Calculated properties

Q: What does r2SCAN give for FePd$_{3}$Pt$_{5}$ [Imm2] (nonmagnetic calculation)?
A: The lattice parameter a is 3.868 Å, the unit-cell parameter b is 8.249 Å, the c is 8.243 Å, the density is 17.05 g/cm3 and the mean nearest-neighbour distance is 2.686 Å.

Task: estimate the HSE06 result for MgZnSSe [P2/m] (9 GPa).
Answer: cell volume per atom 16.7 Å3/atom

Q: What does r2SCAN give for Nb3CAs [Cmcm]?
A: The B$_{0}$ is 205 GPa.

Task: estimate the HSE06 result for PtAg$_{3}$ [Pm$\bar{3}$m].
Answer: computed band gap 0.00 eV

Q: What does HSE03 give for V$_{2}$Mo$_{3}$ [R$\bar{3}$m]?
A: The cell volume per atom is 14.4 Å3/atom.

Q: What does PBEsol give for TiNiCo$_{2}$ [P4/mmm]?
A: The μ$_{orb}$ of the most magnetic element is 0.049 μ_B.

Task: estimate the G0W0+BSE result for hexagonal SrNiO$_{3}$ [P6$_{3}$/mmc].
Answer: median energy of optical excitations 6.213 eV

Task: estimate the r²SCAN+rVV10 result for CO$_{2}$ [R$\bar{3}$c].
Answer: ΔE$_{f}$ -1.40 eV atom⁻¹

Task: estimate the PET-OMat-S (machine-learned potential) result for Sc$_{3}$SbTe$_{2}$ [C2/c].
Answer: ΔE$_{f}$ -1.07 eV atom⁻¹

Q: What does r2SCAN give for GeO$_{2}$ [P2$_{1}$/c] (remark: doubtful)?
A: The hole eff. mass (directional harmonic avg.) is 6.942 m₀.

Task: estimate the r2SCAN result for Mo$_{3}$GeSi$_{5}$ [I4mm].
Answer: ΔE$_{f}$ -0.39 eV atom⁻¹

Q: What does HSE06 give for Hf$_{3}$NbCN$_{3}$ [Amm2]?
A: The cell volume per atom is 11.5 Å3/atom.

As measured, unstrained SiO2 (phase not stated) has a band gap of 9.0 eV (300 K).
Q: What does r2SCAN give for SiO$_{2}$ [P2$_{1}$] (sheared by +4.5% between the [100] and [010] axes)?
A: The computed band gap is 6.30 eV.

Task: estimate the PBEsol result for WMo$_{4}$Si$_{3}$ [I4/mcm] (sheared by +2.25% between the [100] and [001] axes).
Answer: reflectance at 589 nm 49.35 %, refractive index n (λ = 589 nm) 3.623, refractive index n (λ = 193 nm) 2.334 and imaginary refractive index (193 nm) 2.103

Q: What does MACE-MPA-0 (machine-learned potential) give for Zn$_{4}$CsP$_{3}$ [R$\bar{3}$m]?
A: The B$_{0}$ is 40 GPa.

Q: What does PBEsol give for Hf$_{2}$ZrN [Cmmm]?
A: The cell volume per atom is 17.2 Å3/atom.